First-principles data

crystal & space group & system & functional & remark & result \\
\hline
a-HfO2/a-In3GaZn2O8 heterojunction & - & the stack's interface 2 & TASK & one small model of the interface; the same calculation in HSE06 missed its lab check & VBM of a-In3GaZn2O8 referenced to the VBM of a-HfO2 0.15 eV; conduction band step going from amorphous In3GaZn2O8 up to amorphous HfO2 3.10 eV \\
SiN:H (Si-rich, amorphous, H content 13 at.%, model Si52N56H16) & - & reaction Si-N + H2 → Si-H + H-N of one molecule with one Si-N bond, at one 1.79 Å bond picked for a low product, with the attacked Si bonded to 3 N and 1 Si, and the leaving N to 3 Si at angles of 111° and 128° to the bond & r2SCAN on r2SCAN+rVV10 geometries & barely checked against measurements; the glass is a bond-switching model; probably about 0.2 eV too low, to judge by coupled cluster on molecules & transition-state energy relative to the gas-phase molecule and pristine glass 1.97 eV; ΔE‡ relative to the molecule's lowest minimum beside the bond 1.70 eV \\
O vacancy near the interface of SiO2 on the polar faces of 4H-SiC (model 3) & - & 1.7 Å into the amorphous SiO2 from interface 2, the C face, (000-1), of 4H-SiC against SiO2, at a site bonded to 2 Si, Fermi level at the VBM of 4H-SiC, against O2 molecules & r2SCAN & one site in one model; not checked against measurements & E_f (q = 0) 5.65 eV \\
β-Si3N4(0001) (6.0 NH2/nm², 6.0 NH/nm²) & - & F atom (in F2Si; bonded to Si; one of 2 alike) of reacted SiF2 (turned into F2H2NSi (with NH2 from the slab, on Si)), surface coverage 0.67 nm⁻² & r2SCAN ΔSCF on r2SCAN+rVV10 geometries & not checked against measurements; other products may be lower & F 1s core-electron binding energy shift (ΔCEBE) relative to F bound to Si in an isolated SiF2 molecule -3.00 eV; initial-state part of BE(F 1s) − BE(1s of Si-bonded F in SiF2 gas) -1.76 eV; screening contribution to the F 1s binding energy shift with respect to F bound to Si in gaseous SiF2 -1.24 eV \\
dissociation step AlH2(N(CH3)3)(ad) → AlH2(ad) + N(CH3)3(ad) on the Ru(0001) slab & - & - & optB88-vdW//rev-vdW-DF2 & this method puts whole depositions too far uphill & reaction energy with each species adsorbed separately 0.51 eV \\
amorphous SiO2 with 4.1 OH per nm² & - & reaction O-H* + Ru(acac)3 → O-Ru(acac)2* + Hacac (Ru(acac)3 = tris(acetylacetonato)ruthenium) at a full inhibitor layer of acetic acid (bound by AcOH + OH* → C2H3O2* + H2O; 3.4 per nm²), 1.45 nm² cell, gas at 10 Pa & transition-state theory on rev-vdW-DF2//r2SCAN+rVV10 & not checked against measurements; an unconfirmed saddle; crowded by its periodic images; one patch of a glass that a learned potential made; the slab has a lower form; with estimated vibrations & log10 of the net turnover frequency in s⁻¹ at 150 °C, neglecting competing reactions -22.3; log10 of the net turnover frequency in s⁻¹ at 250 °C, neglecting competing reactions -19.0; log10 of the net turnover frequency in s⁻¹ at 350 °C, neglecting competing reactions -16.7 \\
the second intermediate in the aqueous cleavage of the Zr-O bond of Zr(OH)3-OZr(OH)3 (a cluster model of ZrO2) by H2O2 (keeping its O-O bond) & - & 3 further explicit waters, etchant at 1 mol/L, a path on which the metal first binds the new group; at this point: with the bond whole and a new group other than water on the metal & B3LYP-D4/C-PCM & - & zirconium–oxygen separation along the bond to the leaving group 1.944 Å \\
HfO2 & P21/c & baddeleyite structure, axes a < b < c, β = 100°, in compression along [010], other stresses relaxed & r2SCAN & past the first instability in r2SCAN & change in volume when compressed to 10% strain -3.0 % \\
HfN & Fm-3m, No. 225 & Ni diffusion via vacancies, at a Hf lattice site with a paired Hf vacancy, rich limits bounded by the pure elements or by spontaneously forming vacancies, no competing compounds included & optB86b-vdW on r2SCAN geometries & the same calculation in r2SCAN missed its lab check; diffusion in real samples may be far faster & activation energy of diffusion with equilibrium vacancies, Hf-rich 4.52 eV; activation energy of diffusion with equilibrium vacancies, N-rich 2.87 eV \\
rutile TiO2 with 2 Al for Ti and 1 O vacancy in 8 formula units & - & lowest arrangement found, (001) film at +1% biaxial strain, space group Cm, the ideal rutile cell's axes a ≤ b & r2SCAN+rVV10 & not checked against measurements & unit-cell dimension a 4.580 Å; lattice parameter b 4.580 Å; c-axis length 2.936 Å; cell volume per formula unit 30.77 Å3; largest cell-angle deviation Δθ_max from 90° 1.7 deg \\
Si4O5N2 on Si(001) & - & N atom (bonded to 4 Si at 1.79 to 2.02 Å; 5.9 Å from the defect's centre; 1.7 Å into the amorphous Si4O5N2 from the interface) at a Si vacancy (charge 0; 1.8 Å into the Si from the interface) in a stack & HSE06 & one small model of the interface; atoms move off their sites & ground-state IAO charge of N -1.03 e \\
GaN & - & H–vacancy defect pair (H_{i}–V_{N}), charge +1, spin 1/2, about Cs symmetry, nucleus: Ga with 1 H at 1.79 Å and 3 N at 1.90 to 1.91 Å, 3.46 Å from the atom with the most spin & HSE06 & this charge is never the stable one; the isotropic part lacks core polarization & ⁶⁹Ga A-tensor eigenvalue of least magnitude 89.0 MHz; middle principal value of A(⁶⁹Ga) by magnitude 90.3 MHz; gallium-69 hyperfine parameter along the principal axis of strongest coupling 117 MHz \\
polar orthorhombic Hf0.5Zr0.5O2 (space group 29) with a cation-site Ce fraction of 18.8% & - & fully relaxed, single Hf13Zr13Ce6O64 SQS & r2SCAN+rVV10 & - & ECN of O 3.3; average bond length of O 2.162 Å \\
SiC & F-43m & intrinsic stacking fault on (111), under 2% tensile biaxial strain in the plane, repeated every 50 Å & TASK on r2SCAN geometries & not checked against measurements & computed Eg without the fault 1.870 eV \\
native oxide of Co metal (wurtzite CoO(0001) model, 5.7 bridging OH groups per nm²) & - & reaction O-H* + Ru(EtCp)2 → O-Ru(EtCp)* + EtCpH (Ru(EtCp)2 = bis(ethylcyclopentadienyl)ruthenium) at a full inhibitor layer of acetylacetone (enol) (bound by Hacac + OH* → C5H7O2* + H2O; 2.8 per nm²), less one molecule per cell,, 1.40 nm² surface unit cell, gas-phase pressure of 10 Pa & transition-state theory on r2SCAN+rVV10 & not checked against measurements; an unconfirmed saddle; other bonds change too; with estimated vibrations & log10 of the forward prefactor in s⁻¹ at 250 °C, with the adsorbed state as the initial state 13.3; log10 k_fwd (k_fwd in s⁻¹, adsorbed reactant) at 250 °C -14.6 \\
polar o-Hf0.5Zr0.5O2 with 6.25% of the cations replaced by Ga and 1.56% of the O sites left vacant as compensation & - & biaxially strained (-2%) (001) film, one Hf15Zr15Ga2O63 special quasi-random supercell, monodomain state, direction 1 the long axis and direction 3 the polar axis, with P measured from fluorite & LDA & not checked against measurements & C11 430 GPa; C22 417 GPa; C33 436 GPa; C23 161 GPa; C13 142 GPa; C12 205 GPa \\
the aqueous cleavage of the Ga-As bond of Ga(OH)2(H2O)-AsH2 (a cluster model of GaAs) by acid hydrolysis with H3O⁺ & - & 1 further explicit water, etchant at 1 mol/L, hydrolysis & B3LYP-D4/C-PCM & this method missed its lab check; the metal has fewer neighbors than in many solids, so may react far more easily than its film; the metal may hold too few waters; with so few waters the separated reactants lie too high, so the etchant seems too reactive; ωB97M-V's barriers on metals are below measured ones & increase in Gibbs energy at 25 °C across the pair of points setting the barrier in ωB97M-V 68.3 kJ mol⁻¹ \\
electron ionization of gaseous C3F3 with neutral loss of CF2C to leave CF⁺ and 2 free electrons & - & parent molecule: trifluoropropargyl radical & CCSD(T)//ωB97X-D3(BJ) & not checked against measurements & 0 K thermochemical limit for the reaction 14.19 eV \\
bare W(110) slab & - & reaction Hf(NMe2)4 → C8H23HfN4* + H* (by C-H scission; Hf(NMe2)4 = tetrakis(dimethylamido)hafnium) at a full inhibitor layer of acetylacetone (enol) (bound by Hacac → C5H7O2* + ½ H2; 2.7 per nm²), less one molecule per cell,, surface cell area 1.48 nm² & optB88-vdW//r2SCAN+rVV10 & not checked against measurements & transition-state level, with the zero of energy at the separated reactants -0.50 eV; barrier height measured from the adsorbed state 0.49 eV; change in transition-state energy on inhibition, inhibited minus uninhibited, most favourable site on each surface 2.42 eV; reaction energy from the separated reactants to the adsorbed products -1.30 eV \\
the gas-phase ligand exchange MoCl5 + Zn(C2H5)2 → Mo(C2H5)Cl4 + Zn(C2H5)Cl & - & - & ωB97M-V//ωB97X-D3(BJ) & - & Eckart tunnelling correction κ for the highest-energy TS at 100 °C 1; Eckart tunnelling correction κ for the highest-energy TS at 200 °C 1; Eckart tunnelling correction κ for the highest-energy TS at 300 °C 1; Eckart tunnelling correction κ for the highest-energy TS at 400 °C 1 \\
bare Cu(111) slab & - & MoO2Br2 adsorbed, surface cell area 0.88 nm² & rev-vdW-DF2//r2SCAN+rVV10 & this method missed its lab check on desorption & adsorption energy of the intact molecule, negative when bound -1.10 eV \\
dissociation of adsorbed Cp into adsorbed cyclo[CCHCHCHCH] and an adsorbed H atom on Rh(111) & - & - & harmonic transition-state theory on rev-vdW-DF2 & this method missed its lab check on barriers & log10 of the rate constant of the forward reaction in s⁻¹ at 200 °C 2.8; log10 of the rate constant of the forward reaction in s⁻¹ at 300 °C 4.7; log10 of the rate constant of the forward reaction in s⁻¹ at 400 °C 6.0; log₁₀(k_−1/s⁻¹), reverse step, per site with θ = 1 for each reacting adsorbate, T = 300 °C 9.4 \\
pseudomorphic Mo on clean TiN(100) & - & - & rev-vdW-DF2 & the same calculation in r2SCAN+rVV10 missed its lab check on wetting & ΔE per atom for adding monolayer 1 from unstrained bulk metal (< 0 for wetting) 1.60 eV; layer 2 addition energy per atom, relative to the equilibrium bulk metal -0.21 eV; layer 3 addition energy per atom, relative to the equilibrium bulk metal 0.27 eV; first-monolayer wetting energy per unit area relative to the bulk metal (negative = wetting) 2.88 J/m²; energy released per atom on forming the first monolayer from free gas-phase atoms (positive if exothermic) 5.16 eV \\
Na–As pair (neutral atoms, isolated) & - & lowest-lying state found, classical elastic scattering, repulsive part of the interaction, vs. relative kinetic energy & scalar-relativistic PBE0 & not checked against measurements & MTCS at 100 eV 2.91 Å²; MTCS at 300 eV 1.72 Å²; MTCS at 1000 eV 0.837 Å²; MTCS at 3000 eV 0.380 Å² \\